Within r2SCAN molecular dynamics, a PKA on the In sublattice of indium phosphide (F-43m) (15.7 eV transferred to an atom coordinated to 4 P, single event, 144 atoms per cell, 0 K, initial momentum along [0.27 -0.77 1], 48° off the direction to a bonded atom, In lying 4.0 Å downrange at a lateral offset of 1.0 Å) is found to have an instantaneous KE of the primary recoil (t = 7.4 fs) of 15.18 eV, an instantaneous KE of the primary recoil (t = 11.87 fs) of 14.46 eV, an instantaneous KE of the primary recoil (t = 16.47 fs) of 13.59 eV, an instantaneous KE of the primary recoil (t = 23.66 fs) of 12.28 eV, an instantaneous KE of the primary recoil (t = 33.8 fs) of 10.76 eV and an instantaneous KE of the primary recoil (t = 50.74 fs) of 7.33 eV. A Hf atom (in C6H19HfN3; bonded to 3 N, and to 3 O of the surface) of reacted Hf(NMe2)4 (split into C6H19HfN3 (with H from the slab, on Hf and O) and C2H7N (with H from the slab, with no bond to the surface)) on hydroxylated monoclinic (-111) HfO2 with surface densities of 2.3 × 10¹⁴ cm⁻² terminal OH, 2.3 × 10¹⁴ cm⁻² bridging OH and 2.3 × 10¹⁴ cm⁻² H2O (coverage 0.76 × 10¹⁴ cm⁻²) was studied in r2SCAN ΔSCF on r2SCAN+rVV10 geometries (remark: its lab check passed, but had no case like this; other products may be lower; less sure for a transition metal in a compound), where its Hf 4f7/2 core-level shift with respect to the substrate line equals -0.05 eV, its initial-state term of ΔEB(Hf 4f7/2) relative to the substrate line equals -0.05 eV and its final-state contribution to the Hf 4f7/2 core-level shift relative to the substrate peak equals 0.00 eV. Within ωB97M-V//ωB97X-D3(BJ), the gas-phase reaction Mo(MeCp)(CO)(NO) + SiF(OH)(OSiH3)2 → MoH(OSiF(OSiH3)2)(MeCp)(CO)(NO) (second reactant: a molecular model of a silanol beside a fluoride; surface modeled: silica) (remark: not checked against measurements; the path may end in a higher isomer of the product) is found to have a reaction enthalpy ΔHr (298 K) of -133.7 kJ mol⁻¹, a free enthalpy of reaction ΔrG at 100 °C and 1 bar of -48.1 kJ mol⁻¹, a free enthalpy of reaction ΔrG at 200 °C and 1 bar of -24.7 kJ mol⁻¹, a free enthalpy of reaction ΔrG at 300 °C and 1 bar of -1.4 kJ mol⁻¹ and a free enthalpy of reaction ΔrG at 400 °C and 1 bar of 21.7 kJ mol⁻¹. Cu6Sn5 (C2/c) (η′-phase structure, axes b < c < a, β = 98°, in shear on (100) along [010], other stresses relaxed) was studied in r²SCAN, where its strain perpendicular to the slip plane at a shear strain of 1.4% equals 0.0 %, its strain perpendicular to the slip plane at a shear strain of 3.5% equals 0.0 %, its strain perpendicular to the slip plane at a shear strain of 7% equals 0.1 %, its strain perpendicular to the slip plane at a shear strain of 10.5% equals 0.5 %, its strain perpendicular to the slip plane at a shear strain of 14% equals 0.9 % and its strain perpendicular to the slip plane at a shear strain of 17.5% equals 1.6 %.